Computed values

CsRbTlF3 (P21/m) | DFT (r2SCAN) | effective mass of electrons along the ab-plane normal 0.58 m_0 | electron effective mass along the b axis 0.94 m_0 | electron effective mass along the a axis 1.1 m_0
BaCu8P4 (No. 87) | DFT (r2SCAN) | C16 9.2 GPa
Y3NiAl3Sn2 (No. 189) | DFT (r2SCAN) | C11 120 GPa | C12 53.5 GPa | C13 53.8 GPa | C33 159 GPa | C44 76.3 GPa
HfCo4Au (No. 216) | DFT (r2SCAN) | nearest-neighbour spacing d(Co–Co) 2.40 Å | shortest Co–Au bond length 2.83 Å | shortest Hf–Co bond length 2.83 Å
CeUO4 (No. 166) | r2SCAN+U shifted to the HSE06 gap | direct absorption onset at α = 10 μm⁻¹ 1.67 eV | theoretical maximum power conversion efficiency of a 0.5 μm thick solar cell from direct absorption 27.5 %
RaLa2PtO5 (No. 127) | r2SCAN shifted to the HSE06 gap | direct absorption onset at α = 1 μm⁻¹ 4.03 eV | calculated excess of the optical onset over the energy gap 0.30 eV | direct absorption onset at α = 10 μm⁻¹ 4.22 eV | α_direct at λ = 589 nm 0.00 per μm | theoretical maximum power conversion efficiency of a 0.5 μm thick solar cell from direct absorption 0.0 %
Rh4Zn3Sn (No. 123) | DFT (r2SCAN) | imaginary part of the interband dielectric function at 3 eV 11 | imaginary part of the interband dielectric function at 5 eV 4.1
Li2MnSiS4 (No. 33) | DFT (r2SCAN) | V/N 20.1 Å³ per atom